clean (0001) surface of cobalt, surface Co atom (bonded to 9 Co, and to Cl and Mo of the adsorbate; 0.1 Å above the adsorbate-free surface's top heavy atom; one of 2 alike) beside intact adsorbed MoOCl4, θ = 1.19 nm⁻² by r2SCAN ΔSCF on r2SCAN+rVV10 geometries (remark: its lab check passed, but had no case like this; its calibration, in a metal, may not carry over; at best metastable, as a reacted form is lower; about the mean of a spin-split line) -> Co 2p3/2 binding energy (referenced to the Fermi level, calibrated to one measured line) 778.20 eV